DFT results

[GGA-PBEsol] Mg at the (530)[001] Σ17 symmetric tilt GB in bcc Mo, solute coverage of one atom per 0.87 nm² (remark: only its sign in r2SCAN was checked against measurements): Rice-Wang strengthening energy per solute atom (positive = strengthening, negative = embrittling), solute in its most stable site on either fracture surface = -1.96 eV
[one-shot HSE06 on r2SCAN+rVV10 orbitals and geometries] a free-standing (111) film of 5 cation layers cut from polar orthorhombic (Pca21) ZrO2, polar axis c, with 1 × (NH2⁻ added on the positive face and H⁺ added on the negative face) per 46 Å² cell (remark: not checked against measurements; sensitive to the arrangement of H): ionization potential change ΔI compared with the bare slab (bulk valence band top to vacuum level, both faces averaged) = -0.95 eV
[RPBE ΔSCF on r2SCAN+rVV10 geometries] uncovered (110) face of tantalum, O atom (in CO; bonded to C, and to 3 Ta of the surface) of the adsorbed product of the step Ru(dmbd)(CO)3 → Ru(dmbd)(CO)2* + CO* (dmbd = 2,3-dimethylbutadiene), at a coverage of 0.81/nm² (remark: not checked against measurements; the product may have lower forms): O 1s binding energy shift vs. C-bonded O in gaseous Ru(dmbd)(CO)₃ after adding the work function of the surface without the adsorbate = -2.05 eV
[PBEsol on rescaled r2SCAN geometries] Ag (Fm-3m), cleavage through a sheet of Cu on Ag sites in the (111) plane, 3.42 Cu per nm² or 1 per 4 primitive cells of the plane, neutral cell, cut between atomic planes 2.37 Å apart (remark: not checked against measurements): ideal work of separation to form two relaxed surfaces = 2.14 J m⁻²
[r2SCAN + Boltzmann transport with a constant mean free path] AgZr₂ (I4/mmm, #139), r2SCAN-relaxed structure (remark: not checked against measurements): orbital contribution to the transverse MR ratio (3-axis avg., B·λ = 100 T·nm) = 0.86 %, orbital contribution to the transverse MR ratio (3-axis avg., B·λ = 1000 T·nm) = 37 %, orbital Δρ/ρ (B ∥ I, three-axis average, Bℓ = 100 T nm) = 0.53 %, orbital Δρ/ρ (B ∥ I, three-axis average, Bℓ = 1000 T nm) = 17 %
[HSE] ordered Hf₀.₅Zr₀.₅O₂ (P-1, #2), interstitial copper, ordered alloy (remark: a lower state may be missing; less sure for a partly filled d or f shell; the host's gap may be too narrow; this method missed its lab check): (+2/+3) triple donor level above the valence band = 0.72 eV, (+2/+3) triple donor level below the conduction band = 4.73 eV, (+1/+2) double donor level above the valence band = 2.43 eV, (+1/+2) double donor level below the conduction band = 3.02 eV, (−1/+1) transition level above the valence band = 4.74 eV, (−1/+1) transition level below the conduction band = 0.71 eV
[PW6B95-D3(BJ)//ωB97X-D3(BJ)] the product complex of the gas-phase reaction Si(OCH3)3(CH2CH2CH3) + HOSiH2OSiH2OH → Si(OCH3)2(CH2CH2CH3)(OSiH2OSiH2OH) + CH3OH, singlet; second reactant: a molecular model of a pair of neighbouring silanols; surface modeled: silica (remark: not checked against measurements): H − H(separated reactants) at 298 K = -75.7 kJ mol⁻¹
[HSE06 (partly with r2SCAN force constants) + T-matrix] MgO, gadolinium on the magnesium site, defect charge of +1 (remark: not checked against measurements; the defect's scattering is probably a little low; a weak resonance can come from the cell's size): resonant frequency of phonon–defect scattering = 3.8 THz